Computed values

We ran r2SCAN on r2SCAN+rVV10 geometries on intact adsorbed SiMe3(OH) on adsorbate-free Si(100) with buckled Si-Si dimers in a p(2×2) arrangement (surface coverage 0.85 nm⁻²) (remark: at best metastable, as a reacted form is lower) and found that its E_vac(with adsorbate) − E_vac(without adsorbate) is -1.18 eV.
When the gas-phase EI fragmentation pathway PF2Cl + e⁻ → PF2 + Cl⁺ + 2e⁻ is calculated with ωB97M-V//ωB97X-D3(BJ) (remark: not checked against measurements), the thermochemical threshold at 0 K is 16.73 eV.
When gaseous PtOBr2 (name: dibromooxoplatinum) is calculated with ωB97M-V without VV10//ωB97X-D3(BJ) (remark: not checked against measurements; a ground state's spin is unsure), the orientationally averaged static electronic polarizability is 13.7 Å³.
We ran rev-vdW-DF2//r2SCAN+rVV10 on the reaction Ru(EtCp)2 → C14H17Ru* + H* (by C-H scission; Ru(EtCp)2 = bis(ethylcyclopentadienyl)ruthenium) on clean (111) surface of copper (slab cell with a surface area of 0.88 nm²) (remark: not checked against measurements) and found that its adsorbed-product state energy with respect to the isolated reactants is -0.47 eV.
We ran ωB97M-V//ωB97X-D3(BJ) on the gas-phase reaction Ru(chd)(CO)2 + Si(OOH)(OSiH3)3 → RuH(OOSi(OSiH3)3)(chd)(CO)2 (second reactant: a molecular model of a hydroperoxide; surface modeled: silica; chd: 1,3-cyclohexadiene) (remark: not checked against measurements) and found that its ΔH‡(298 K) relative to separated reactants on the singlet surface is 41.8 kJ mol⁻¹.
When an In atom (bonded to 5 O and 1 H; to 6 O without the defect; 1.84 Å from the defect) at an O vacancy holding one H (charge -1; as H on metal; the missing O was bonded to 1 In and 3 Zn; nearest metals Zn at 1.6 Å, Zn at 1.8 Å, In at 2.0 Å, Zn at 2.2 Å and Zn at 3.1 Å) in a-InGaZnO (In:Ga:Zn = 5:1:6) is calculated with r2SCAN meta-GGA (remark: not checked against measurements; a learned potential made the glass; it may ionize in a larger cell; metals trap two of the electrons, and in HSE06 such forms are almost never as stable as charge +1; without the cell's charged background, about 0.2 eV higher per unit of positive charge; with the core hole its sign may differ), the initial-state In 1s core-level binding energy shift relative to the In average in the defect-free film is -0.15 eV and the In 1s binding energy shift without final-state effects, relative to the same atom in the absence of the defect is 0.26 eV.
When Al on Si's site at the single Shockley stacking fault (4,2) on (0001) in hexagonal CSi (P63mc) (6H polytype, Zhdanov notation read towards the Si face, charge state -1) is calculated with r2SCAN meta-GGA (remark: not checked against measurements), the dopant segregation energy at the site closest to the fault plane, taken from the side of the polar fault with the lower dopant energy, negative values meaning segregation is favored is 0.004 eV and the minimum segregation energy over sites near the planar fault, for the side of the polar fault on which the defect has the lower energy, negative if bound to the fault is -0.043 eV.
We ran CCSD(T)//ωB97X-D3(BJ) on the gas-phase dissociative ionization e⁻ + ZrFCl3 → ZrFCl2 + Cl⁺ + 2 e⁻ (remark: not checked against measurements) and found that its thermochemical threshold at 0 K is 17.84 eV.
When CH2NCH2(ads) → CH2NCH(ads) + H(ads) on CoAl(110) with mixed Al/Co termination is calculated with r2SCAN+rVV10//rev-vdW-DF2 (remark: not checked against measurements; the slab's lower magnetic state isn't used), the reaction energy E_rxn, non-interacting separate adsorbates is -0.33 eV.
When the aqueous cleavage of the Si-Si bond of SiH(OH)-SiH2 in the ring SiH(OH)(SiH2)3 (a cluster model of amorphous silicon) by HF2⁻ (3 further explicit waters, etchant at 1 mol/L, associative path) is calculated with PBE0-D3(BJ)/SMD//B3LYP-D4 (remark: this method missed its lab check), the free energy of activation ΔG_act (25 °C, max. rise from reactants or any prior minimum) is 50.3 kJ mol⁻¹ and the log10(k_Eyring/s⁻¹) per bond at 25 °C with 1 mol/L etchant is 4.0.
When CHCHCHCHC* → CHCHCHCH* + C* on Si-terminated tetragonal MoSi2(112) is calculated with r2SCAN+rVV10//rev-vdW-DF2 (remark: the same calculation in rev-vdW-DF2 missed its lab check; the surface itself rearranges; the barrier may be too low, as DFT didn't follow the whole path; the saddle is mainly another motion than the bond's breaking), the activation energy from the adsorbed reactant is 2.61 eV.
We ran HSE06+rVV10 on r2SCAN+rVV10 geometries on single V atom on freestanding h-BN monolayer with a 21.8° tilt grain boundary of pentagon-heptagon (5-7) pairs containing B-B bonds (remark: not checked against measurements; assumes that the spin changes freely) and found that its through-sheet diffusion barrier from above, starting at the landing site is 2.56 eV and its penetration barrier from below, relative to the landing site is 2.45 eV.
We ran DFT (PBEsol) on polar orthorhombic (Pca21) Hf0.5Zr0.5O2 with Mg on 3.12% of the cation sites and compensating vacancies on 1.56% of the O sites ((001) film, +2% biaxial strain, Zr16Hf15MgO63 SQS cell, single domain, axis 1 = long axis, axis 3 ∥ P (fluorite reference)) (remark: not checked against measurements) and found that its piezoelectric coefficient e33 is -1.91 C/m2, its piezoelectric coefficient e31 is -2.69 C/m2, its piezoelectric coefficient e32 is -1.86 C/m2, its piezoelectric coefficient e15 is -0.52 C/m2 and its piezoelectric coefficient e24 is 0.52 C/m2.
We ran HISS on nitrogen substituting for oxygen in amorphous gallium zinc oxide with Ga:Zn = 2:1 (on a host O site, original nearest neighbours Ga (1.83 Å), Ga (1.94 Å) and Zn (2.09 Å)) (remark: a learned potential made the glass; not checked against measurements, and a related check on crystals missed; a single hole may be bound too weakly; one site in one model; includes a lasting rearrangement of the glass) and found that its effective correlation energy U_eff is 0.71 eV.
When a C atom (in C5H8InO3; bonded to O and 2 C; one of 2 alike) of the adsorbed product of the step O-In(acac)2* + H2O → O-In(OH)(acac)* + Hacac (earlier: In(acac)3 binds at O-H and loses acac as Hacac) on amorphous InGaZnO4 with 6.9 OH per nm² (coverage 0.86 per nm²) is calculated with r2SCAN ΔSCF on r2SCAN+rVV10 geometries (remark: not checked against measurements; one small patch, and a learned potential made the glass; the surface is metastable, as it has a lower form; the product may have lower forms), the core-level C 1s binding-energy shift (relative to C bonded to O and 2 C in gaseous In(acac)3) is -0.49 eV, the initial-state part of the C 1s shift (relative to C bonded to O and 2 C in gaseous In(acac)3) is 0.47 eV and the final-state (screening) part of the C 1s shift (relative to C bonded to O and 2 C in gaseous In(acac)3) is -0.96 eV.
When titanium vacancy diffusion in cubic RuTi (Pm-3m) (self-diffusion) is calculated with r2SCAN meta-GGA, the relaxation volume Ω_rel of the lowest-energy state is -6.3 Å³ and the saddle-point relaxation volume is -1.0 Å³.
When gaseous IrCl2(NH2) (name: amidodichloroiridium) is calculated with ωB97X-D3(BJ), the Ir–Cl interatomic distance (central atom to ligand) is 2.183 Å, the Ir–N separation is 1.791 Å, the Cl-Ir-Cl bond angle is 125 ° and the angle between the Ir–Cl and Ir–N bonds is 117 °.
When the gas-phase reaction Pt(triaz)2 → Pt(triaz) + triaz (triaz: 1,3-diisopropyltriazenido) is calculated with a collision-limit estimate on PBE0-D3(BJ) (remark: not checked against measurements), the upper-bound log10 k(p→∞) at 200 °C, with k in s⁻¹ is -25.0, the upper-bound log10 k(p→∞) at 300 °C, with k in s⁻¹ is -16.7 and the upper-bound log10 k(p→∞) at 400 °C, with k in s⁻¹ is -10.9.
We ran DFT-LDA on orthorhombic Pca2_1 HfO2 with Y and Si on 6.25% and 3.12% of the cation sites and compensating V_O on 1.56% of the O sites (stress-free, one Hf29Y2SiO63 SQS, homogeneous ferroelectric reversal along the tetragonal-mediated path) (remark: not checked against measurements) and found that its energy barrier to polarisation reversal, ΔEb is 53.4 meV per formula unit, its ΔE(reversed − initial), same dopant site occupancy is 33.7 meV per formula unit and its Ps along c (ΔP/2) is 48.3 μC/cm2.
We ran r2SCAN+rVV10//rev-vdW-DF2 on the reaction Ru(dmbd)(CO)3* → Ru(dmbd)(CO)2* + CO* on Ru(10-15) (dmbd: 2,3-dimethylbutadiene) (remark: this method puts whole depositions too far uphill; a bond is so stretched that an adsorbate may be little more than its pieces) and found that its reaction energy E_rxn, non-interacting separate adsorbates is -2.04 eV.
We ran PBEsol on HSE06 geometries on In_Al in α-Al2O3 (R-3c) (charge +1, spin 1/2, about C1 symmetry, nucleus: In with 6 O at 1.99 to 2.37 Å, part of the defect, 2.37 Å from the atom with the most spin) (remark: the isotropic part lacks core polarization) and found that its indium-115 isotropic HFC constant is -100 MHz and its ¹¹⁵In dipolar hyperfine coupling T (A∥ = A_iso + 2T) is 6.02 MHz.
We ran RPBE on rescaled PBEsol geometries on a free-standing 3.05 nm thick (110) film of cubic Pt (Fm-3m) (conduction along [1-10] at 300 K, 22 atomic planes thick) (remark: not checked against measurements) and found that its ballistic conductance divided by width (Gb/W) is 73.2 G₀/nm, its ballistic conductance normalised to cross-sectional area is 1.83 ×10¹⁵ S/m², its specific ballistic conductance (G/A) divided by its bulk value is 0.909 and its conductivity relative to bulk at the same constant relaxation time is 0.752.
When InGaZnO4 (R3m) with Sn on 6.25% of the Ga sites (7.7×10²⁰ cm⁻³) (crystal with Ga and Zn in separate layers, periodic array of neutral dopants, at the undoped r2SCAN lattice, no spin-orbit coupling) is calculated with r2SCAN meta-GGA (remark: not checked against measurements), the change in VBM energy due to doping, with the host atom cores as reference is -0.018 eV, the valence-band-edge spectral weight after doping is 97 %, the fraction of the valence band edge state on tin is 0.0 %, the conduction-band shift ΔEc relative to the undoped crystal, aligned at the host cores is -0.114 eV, the conduction-band-edge spectral weight after doping is 98 % and the proportion of the CBM wavefunction residing on Sn is 3.1 %.
When PH3 adsorbate on F-modified α-cristobalite SiO2(101) (F: 4.9 nm⁻²) (not dissociated, surface concentration 0.61E14 cm-2) is calculated with r2SCAN+rVV10, the surface preparation energy (distortion to the adsorption geometry) is 0.01 eV, the E(adsorbate in adsorbed geometry) − E(relaxed free adsorbate) is 0.00 eV, the E_int between the deformed adsorbate and surface is -0.26 eV, the nonlocal dispersion component of E_ads is -0.12 eV, the ZPE change on adsorption is 0.03 eV and the highest-frequency harmonic mode of the adsorbate is 2414 cm-1.
When GaN in the flat-layer P6_3/mmc-type hexagonal structure (planarity imposed), 33.3% of cation sites occupied by Yb (stress-free, Ga32Yb16N48 SQS supercell, one configuration) is calculated with r2SCAN+rVV10, the effective number of nearest neighbors of Ga is 3.7, the mean Ga bond length is 1.993 Å, the effective number of nearest neighbors of Yb is 4.7, the mean Yb bond length is 2.222 Å, the effective number of nearest neighbors of N is 3.8 and the mean N bond length is 2.053 Å.
When the proton-transfer transition state of the gas-phase ligand exchange WCl6 + CH3CH(CH3)OH → W(CH3CH(CH3)O)Cl5 + HCl (on the singlet potential energy surface) is calculated with ωB97X-V, the magnitude of the imaginary vibrational frequency is 745 cm-1 and the net Hirshfeld charge on the first reactant moiety is -0.11 e.
We ran r2SCAN on HSE06 geometries on the (F_i + F_i) complex in α-GaN (charge -1, spin 1/2, about Cs symmetry, nucleus: F with 1 Ga at 1.92 Å, part of the defect, 2.28 Å from the atom with the most spin, mean of 2 alike) (remark: in a test radical the isotropic part was over 25% off the all-electron value) and found that its isotropic ¹⁹F hyperfine coupling constant is 148 MHz and its b(¹⁹F) in A∥ = a + 2b is 74.7 MHz.
When the reaction of Al(N(CH3)2)3* with RuCl4* to form Al(N(CH3)2)3Cl* and RuCl3* on Al-terminated RuAl(100) is calculated with optB88-vdW//rev-vdW-DF2 (remark: the same calculation in rev-vdW-DF2 missed its lab check; the barrier may be too low, as DFT didn't follow the whole path; a lower minimum lies just before the saddle; only an estimate, as no saddle converged), the activation energy Ea (reference: reactants adsorbed separately) is 0.27 eV.
We ran r2SCAN meta-GGA on an H atom (of a hydroxyl; nearest O at 0.970 and 2.44 Å; its O has Ga at 1.94 Å (which has 4 O), Zn at 2.04 Å (4 O)) at interstitial H (charge +1; as a hydroxyl; nearest metals Ga at 2.5 Å, Zn at 2.5 Å, In at 3.0 Å, Ga at 3.4 Å and In at 3.4 Å) in a-InGaZnO (In:Ga:Zn = 1:4:1) (remark: such values missed their lab check, which had only other elements; a learned potential made the glass) and found that its ²H NMR quadrupolar coupling parameter C_Q is 0.289 MHz and its η (EFG) is 0.03.
When a Zn atom (bonded to 4 O; 3.17 Å from the defect) at an O vacancy (charge 0; the missing O was bonded to 1 Ga and 2 Zn; nearest metals Ga at 1.5 Å, Zn at 1.6 Å, Zn at 1.7 Å, Zn at 3.2 Å and Ga at 3.3 Å) in a-InGaZnO (In:Ga:Zn = 1:1:2) is calculated with LAK on r2SCAN geometries (remark: such values missed their lab check; a learned potential made the glass), the ⁶⁷Zn NQCC (C_Q) is -24.5 MHz.
When W_Mo in cubic Mo (Im-3m) is calculated with r2SCAN meta-GGA (remark: not checked against measurements), the solution energy of W relative to bulk W is 0.00 eV.
When In,Ta-codoped polar orthorhombic HfO2 (Pca2₁) with 3.12% In and 3.12% Ta on the cation sites (stress-free, Hf30InTaO64 SQS supercell, one configuration) is calculated with r2SCAN+rVV10, the mean Born dynamical charge of In is 3.69 e, the mean Born dynamical charge of Hf is 5.21 e, the mean Born dynamical charge of Ta is 6.20 e and the mean Born dynamical charge of O is -2.60 e.